DFT results

Q: What does r²SCAN+rVV10 give for the reaction Al-O + H2O → Al-OH + H-O of one molecule with one Al-O bond in non-crystalline Al2SiO5 (at the bond giving the lowest saddle point located) (remark: barely checked against measurements; a learned potential made the glass; probably about 0.2 eV too low, to judge by coupled cluster on molecules; the search is unsure in glasses with a metal; a higher saddle may lie on the way)?
A: The E_a (from the molecule's lowest state next to the bond) is 0.55 eV.

Q: What does r²SCAN ΔSCF give for Ga-site Al in wurtzite GaN (charge 0, atom: N with 1 Al at 1.89 Å and 3 Ga at 1.96 Å, 1.9 Å from the defect) (remark: such values missed their lab check)?
A: The N 1s core-level shift (CLS) referenced to the ideal bulk crystal is -0.08 eV, the initial-state N 1s binding-energy shift with respect to the pristine crystal is -0.20 eV and the screening contribution to the N 1s binding-energy shift with respect to the pristine crystal is 0.12 eV.

Task: estimate the r²SCAN-D4//ωB97X-D3(BJ) result for CH2I⁻ formation through loss of neutral CH3 in DEA to gaseous C2H5I (parent molecule: iodoethane) (remark: not checked against measurements).
Answer: reaction threshold energy from thermochemistry at 0 K 2.50 eV

Q: What does r²SCAN give for a Ge(001) substrate with a GeO2 overlayer (interface index 1) (remark: one small model of the interface; the same calculation in HSE06 missed its lab check)?
A: The height of the Ge valence band maximum above that of amorphous GeO2 is 2.88 eV and the CBO, CBM of a-GeO2 minus CBM of Ge is 0.79 eV.

Task: estimate the rev-vdW-DF2 result for the band of the Ge-O stretch of O bonded to Ge and Hf (mixed with the Hf-O stretch of O bonded to Ge and Hf; motion of the slab's own bonds; the lower in wavenumber of 2 such; one mode per cell) at the reacting site after the step O-H* + Hf(NMe2)4 → O-Hf(NMe2)3* + HNMe2 on Ge(100)-(2×1) with 0.5 ML OH and 0.5 ML H (one of each on every dimer, OH all on one side of the row) (in-plane cell area of 1.3 nm²) (remark: the product may have lower forms).
Answer: ν̃_harm 311 cm^-1

Task: estimate the PBE0-D3(BJ)//ωB97X-D3(BJ) result for the gas-phase dissociation P(OMe) → P + OCH3 (remark: not checked against measurements).
Answer: BDE at 0 K 3.22 eV

Task: estimate the r²SCAN+rVV10 result for the etch step (*Ge)2SiF2 + F2(g) → (*Ge)SiF3 + *GeF (F2 breaking the Si-Ge back bond; once the site has reacted with 1 F2; Ge in place of three of the site's Si neighbours) on Si(100)-(2×1) slab fully F-capped at the dimers, one F per dimer atom (surface area of 1.18 nm² per cell) (remark: not checked against measurements).
Answer: ΔE (separated reactants → product, best site) -7.23 eV

Task: estimate the HISS result for a single N-for-O substitution in an amorphous oxide with cation composition In:Ga:Zn = 2:1:1 (first shell of the O site before the defect is introduced: Zn at 1.94 Å, In at 2.12, 2.14 and 2.19 Å) (remark: a learned potential made the glass; not checked against measurements, and a related check on crystals missed; one site in one model).
Answer: transition level ε(+1/-1) measured down from the CBM 1.29 eV and transition level ε(+1/-1) measured from the VBM 1.94 eV

Q: What does optB88-vdW//r²SCAN+rVV10 give for the reaction [CH3O3S]* + MoCl5 → Cl* + [CH3O3S]MoCl4 at a full inhibitor layer of methanesulfonic acid (bound by MeSO3H + OH* → CH3SO3* + H2O; 3.6 per nm²), less one molecule per cell, on a-Al2O3 (7.2 OH/nm²) (A = 1.11 nm² per cell) (remark: not checked against measurements; one patch of a glass that a learned potential made; the slab has a lower form)?
A: The ΔE, separated reactants → separated products is 0.67 eV.

Task: estimate the r²SCAN result for the Σ61 (954)[-111] symmetric tilt grain boundary in fcc Ir.
Answer: nearest-neighbor Ir-Ir distance (shortest) 2.52 Å

Q: What does r²SCAN + T-matrix and Boltzmann transport give for In-site Zn in wurtzite InN (-1 charge state, 1 × 10²⁰ defects per cm³, at 300 K within the relaxation time approximation, excluding scattering by free carriers) (remark: this method missed its lab check on dopants that give free carriers; the defect's scattering is probably a little low)?
A: The phonon frequency at 50% thermal conductivity accumulation is 2.1 THz and the phonon mean free path ℓ at which the normalised accumulated κ is 50% is 240 nm.

Q: What does r²SCAN+rVV10 give for the reaction O-H* + HfCpCl3 → O-HfCl3* + CpH (HfCpCl3 = trichloro(cyclopentadienyl)hafnium) on TiN(111), with a full layer of O in the places of the next N, and H on one O in three (0.93 nm² cell)?
A: The partial charge of the reacting H atom at the transition state from Bader analysis is 0.48 e and the partial charge of the reacting Hf atom at the transition state from Bader analysis is 2.46 e.

Q: What does rev-vdW-DF2//r²SCAN+rVV10 give for the etch reaction Ru(s) + 3 HCOOH(g) → Ru(HCOO)3(g) + 1.5 H2(g) of Ru (bulk) (P63/mmc) (remark: only r2SCAN+rVV10 has a lab check's verdict)?
A: The overall reaction energy per atom removed is 2.62 eV.

Q: What does harmonic transition-state theory on RPBE//rev-vdW-DF2 give for C6* (chain) → 2 CCC* on Si-terminated NiSi2(111) (chain-C6: a chain of bare carbon atoms) (remark: a much lower path may exist)?
A: The log10(k_rev/s⁻¹) at 300 °C, per site at unit coverages is 3.9.

Q: What does transition-state theory on HSE06-D3(BJ)//r²SCAN+rVV10 with a CCSD(T) cluster correction give for the reaction O-SiHMe2* + H → O-SiHMe(CH2)* + H2 (hydrogen abstraction by a radical; following O-H* + SiH2Me2 → O-SiHMe2* + H2; the grafted Si is bonded to one O of the surface) on (101) surface of α-cristobalite SiO2 with 4.9 Q³ silanols per nm² (in-plane supercell area of 1.63 nm²) (remark: not checked against measurements)?
A: The log10 of the barrier-crossing rate in s⁻¹ per vacant site from the gas phase at 100 °C and 1 Torr is -0.2, the log10 of the barrier-crossing rate in s⁻¹ per vacant site from the gas phase at 200 °C and 1 Torr is 1.0, the log10 of the barrier-crossing rate in s⁻¹ per vacant site from the gas phase at 300 °C and 1 Torr is 1.8 and the log10 of the barrier-crossing rate in s⁻¹ per vacant site from the gas phase at 400 °C and 1 Torr is 2.4.

Task: estimate the ωB97M-V//ωB97X-D3(BJ) result for the gas-phase dissociation GaMe(OtBu)⁺ → GaMe + OtBu⁺ (rearranged) (remark: not checked against measurements).
Answer: fragmentation energy at 0 K 1.88 eV

Task: estimate the ωB97M-V//ωB97X-D3(BJ) result for gaseous GeMe3F (name: fluorotrimethylgermane) (remark: not checked against measurements).
Answer: vertical ionisation energy (VIE) 10.61 eV and adiabatic IP 9.62 eV

Q: What does r²SCAN give for an O atom (neighbours Ga at 1.90 Å (which has 4 O), In at 2.12 Å (5 O), In at 2.30 Å (5 O), In at 2.59 Å (6 O); 3.93 Å from the defect) at an O vacancy (charge +2; the missing O was bonded to 1 In, 1 Ga and 1 Zn; nearest metals In at 2.2 Å, Ga at 2.4 Å, Zn at 2.7 Å, Zn at 2.8 Å and In at 3.2 Å) in amorphous InGaZnO4 (a-InGaZnO4) (remark: not checked against measurements; a learned potential made the glass; without the cell's charged background, about 0.2 eV higher per unit of positive charge; with the core hole its sign may differ)?
A: The initial-state O 1s core-level binding energy shift relative to the O average in the defect-free film is 0.71 eV and the O 1s binding energy shift without final-state effects, relative to the same atom in the absence of the defect is 1.15 eV.

Q: What does DD-RSH-CAM give for interstitial H in FeSi-type RuSi (P213)?
A: The shortest H–Ru bond length, q = +1 is 1.81 Å and the shortest H–Ru bond length, q = 0 is 1.81 Å.

Q: What does r²SCAN+rVV10//rev-vdW-DF2 give for the elementary step Al(CH3)3F* + RhF5* → Al(CH3)2F* + Rh(CH3)F5* on Al/Rh-terminated RhAl(110) (remark: the same calculation in rev-vdW-DF2 missed its lab check; only an estimate, as no saddle converged; further bonds break past the saddle)?
A: The activation energy relative to the separately adsorbed reactants is 1.55 eV.

Q: What does r²SCAN on r²SCAN+rVV10 geometries give for a C atom (in C4F6, which has no bond to the surface; bonded to F and 2 C; one of 2 alike) of reacted octafluorocyclobutane (split into C4F6 (with no bond to the surface) and 2 × F (on Si)) on bare NiSi(010), in the setting Pnma, whose b is the shortest axis (coverage 0.89 per nm²) (remark: the thin slab distorts; the surface is metastable, as it has a lower form; other products may be lower)?
A: The Bader atomic charge q(C) in the electronic ground state is 0.64 e.

Task: estimate the r²SCAN-D4//ωB97X-D3(BJ) result for the gas-phase dissociation PH(tBu) → PH + tBu (remark: not checked against measurements).
Answer: BDE at 0 K 2.35 eV

Task: estimate the PBEsol + non-self-consistent spin-orbit coupling on rescaled r²SCAN geometries result for an isolated 0.6 nm thick (001) slab of PtSi (Pnma, No. 62) (8 atomic planes, Si termination top and bottom, bulk-truncated d_12(Si–Pt) = 0.66 Å, 300 K, I ∥ [100]) (remark: not checked against measurements).
Answer: width-normalised ballistic conductance for a chemical potential shift of -0.2 eV 3.68 G₀/nm, width-normalised ballistic conductance for a chemical potential shift of -0.1 eV 3.25 G₀/nm, width-normalised ballistic conductance for a chemical potential shift of +0.1 eV 3.56 G₀/nm and width-normalised ballistic conductance for a chemical potential shift of +0.2 eV 3.42 G₀/nm

Q: What does r²SCAN+rVV10//rev-vdW-DF2 give for Al(MeCp)I2 adsorbed on Al/Sc-terminated Al3Sc(111) (remark: the same calculation in rev-vdW-DF2 missed its lab check)?
A: The adsorbate binding energy (negative = attractive) is -2.40 eV and the formation energy relative to Al(s), CH4(g), HI(g) and H2(g) is 2.57 eV.

Task: estimate the HSE06 result for Si at an interstitial site in alpha-As2Se3 (remark: a lower state may be missing; this method missed its lab check).
Answer: transition level ε(+2/0) measured from the VBM 0.84 eV and transition level ε(+2/0) measured down from the CBM 1.22 eV

Task: estimate the rev-vdW-DF2 with HSE06 band edges result for F at an interstitial site in corundum-type Ga2O3 (using elemental reference phases for the atomic chemical potentials) (remark: a lower state may be missing; not checked against measurements).
Answer: E_form (E_F at midgap) 1.55 eV and equilibrium charge state for a mid-gap Fermi level -1 e

Q: What does PBEsol give for antipolar Pbca ZrO2 co-doped with 6.25% Al and 3.12% Ce on the cation sublattice and charge-compensated by 1.56% vacancies on the O sublattice (zero external stress, random alloy modelled by one Zr29Al2CeO63 SQS) (remark: not checked against measurements)?
A: The smallest of the three pseudocubic lattice parameters is 5.028 Å, the median of the three pseudocubic lattice parameters is 5.074 Å and the longest pseudocubic lattice parameter is 5.223 Å.

Q: What does r²SCAN give for an Au atom occupying an Ti site in amorphous Ti42C17N41 (averaged over the different sites) (remark: not checked against measurements; a learned potential made the glass; some hops don't start from their lowest state; only 2 sites gave a value; sites were chosen for an easy hop of the host's atom)?
A: The activation barrier for a jump into an adjacent vacant Ti site is 0.19 eV.

Q: What does transition-state theory on rev-vdW-DF2//r²SCAN+rVV10 give for the reaction O-H* + Ru(EtCp)(dmpd) → O-Ru(EtCp)* + Hdmpd (Ru(EtCp)(dmpd) = (2,4-dimethylpentadienyl)(ethylcyclopentadienyl)ruthenium) on a-HfO2 (6.7 OH/nm²) (supercell area 1.19 nm², p_gas = 10 Pa) (remark: this method missed its lab check on sticking probabilities; one patch of a glass that a learned potential made)?
A: The lg(r_net / s⁻¹) per site, competing pathways excluded, T = 150 °C is -4.6, the lg(r_net / s⁻¹) per site, competing pathways excluded, T = 250 °C is -4.1, the lg(r_net / s⁻¹) per site, competing pathways excluded, T = 350 °C is -3.8 and the lg(r_net / s⁻¹) per site, competing pathways excluded, T = 450 °C is -3.6.

Task: estimate the scalar-relativistic r²SCAN result for a two-atom system of uncharged Li and Ne in free space (energetically most favorable electronic state identified).
Answer: energy of the HOMO with the atoms 0.25 Å apart -3.69 eV, energy of the HOMO with the atoms 0.3 Å apart -3.49 eV, energy of the HOMO with the atoms 0.35 Å apart -3.35 eV, energy of the HOMO with the atoms 0.4 Å apart -3.25 eV, energy of the HOMO with the atoms 0.45 Å apart -3.14 eV and energy of the HOMO with the atoms 0.5 Å apart -2.99 eV

Task: estimate the r²SCAN-D4//ωB97X-D3(BJ) result for gaseous IrCp(PH3) (name: (cyclopentadienyl)(phosphine)iridium) (remark: the singlet is spin-contaminated, so the true gap is probably about twice this).
Answer: triplet-to-singlet electronic energy change 0.20 eV

Task: estimate the PBE0-D3(BJ) result for gaseous SnCl4(NCMe) (NCMe: acetonitrile).
Answer: shortest Sn–Cl bond distance between the central atom and a ligand 2.307 Å, longest tin-chlorine distance from centre to ligand 2.328 Å, Sn-N bond distance, center to ligand 2.517 Å, IAO atomic charge at the Sn centre 1.31 e and Bader charge of the central Sn atom 2.14 e